Computed values

## Pt6Ta2Si (P-6)
PBEsol results
formation enthalpy: -0.5 eV per atom